Simulation summary

1. hydroxylated (101) face of α-cristobalite SiO₂ with 4.9 OH nm⁻² present as single silanols, band of the O-H stretch of OH bonded to Si (one mode per cell) at the reacting site after the step O-SiH2I* + H2O → O-SiH2(OH)* + HI (earlier: SiH2I2 binds at O-H and loses I as HI), 1.6 nm² cell: r2SCAN+rVV10 (remark: not checked against measurements; the product may have lower forms) infrared intensity (per cell, field normal to the surface) 7.1 km/mol
2. 2×1-reconstructed (100) face of germanium with each row consisting of identically oriented OH–Ge–Ge–H dimers, band of the Ge-H stretch of GeH bonded to three Ge (3 modes per cell) at the reacting site after the step O-H* + HfCl4 → O-HfCl3* + HCl, 1.3 nm² cell: DFT (PBEsol) (remark: not checked against measurements; the product may have lower forms; rough, from few k-points) infrared intensity (per cell, summed over both in-plane directions) 82 km/mol
3. otherwise hydrogen-saturated 2×1 silicon (001) surface, band of the Ge-Si stretch of SiH3 bonded to Ge (mixed with the motion of the slab's own bonds; one mode per cell) at the reacting site after the step SiH3Cl(g) → SiH3* + Cl* (at the two atoms of one dimer (bare Ge and bare Ge)), 2.4 nm² cell: DFT (PBEsol) (remark: not checked against measurements; the product may have lower forms; rough, from few k-points) infrared intensity (per cell, summed over both in-plane directions) 0.4 km/mol
4. (0001) surface of β-Si₃N₄ bearing 6.0 NH₂ and 6.0 NH per square nanometer, band of the skeletal bend at CH bonded to two C and Hf (mixed with the skeletal bend at Hf bonded to five C and three N; bend of CH bonded to two C and Hf; the higher in wavenumber of 2 such; 2 modes per cell) at the reacting site after the step N-H* + HfCp(NMe2)3 → N-Hf(C5H5)(NMe2)2* + HNMe2, 1.5 nm² cell: DFT (PBEsol) (remark: not checked against measurements; the product may have lower forms) infrared intensity (per cell, field normal to the surface) 0.1 km/mol
5. hydroxylated (0001) surface of α-Al₂O₃ at a bridging OH coverage of 15.3 nm⁻², band of the bend of OH bonded to two Al and Hf (the higher in wavenumber of 2 such; 2 modes per cell) at the reacting site after the step O-HfCl3* + H2O → O-HfCl2(OH)* + HCl (earlier: HfCl4 binds at O-H and loses Cl as HCl), 1.4 nm² cell: DFT (PBEsol) (remark: not checked against measurements; the product may have lower forms; rough, from few k-points) infrared intensity (per cell, summed over both in-plane directions) 200 km/mol
6. HfO₂(1̄11) (monoclinic, hydroxylated, terminal OH 2.3/nm², bridging OH 2.3/nm², H₂O 2.3/nm²), band of the O-H stretch of hydrogen-bonded OH2 bonded to Hf (3 modes per cell), 1.3 nm² cell: DFT (PBEsol) (remark: not checked against measurements) infrared intensity (per cell, field normal to the surface) 17 km/mol
7. Ru(0001) (clean), band of the Ru-S stretch of S bonded to C and three Ru (mixed with the skeletal bend at Ru bonded to 9 Ru and S; skeletal bend at S bonded to C and three Ru; the higher in wavenumber of 2 such; one mode per cell) at the reacting site after the step EtSH → SEt* + H* (EtSH dissociates at a bond to H), 1.0 nm² cell: DFT (PBEsol) (remark: not checked against measurements; the product may have lower forms) infrared intensity (per cell, field normal to the surface) 0.0 km/mol
8. OH-terminated amorphous Ta₂O₅ (4.7 OH nm⁻²), band of the Ta-O stretch of OH bonded to Ta (mixed with the bend of OH bonded to Ta; the lower in wavenumber of 2 such; one mode per cell), 1.3 nm² cell: r2SCAN+rVV10 (remark: not checked against measurements; one small patch, and a learned potential made the glass; less sure, as it couples to atoms that were held) infrared intensity (per cell, field normal to the surface) 30 km/mol
9. cubic (zinc-blende) ZnS(110) with H₂S adsorbed two-thirds molecularly and one-third dissociatively as SH and H, at one molecule per surface Zn site, band of the wag of SH2 bonded to Zn (the lower in wavenumber of 2 such; 3 modes per cell), 1.2 nm² cell: DFT (PBEsol) (remark: not checked against measurements; rough, from few k-points) infrared intensity (per cell, summed over both in-plane directions) 43 km/mol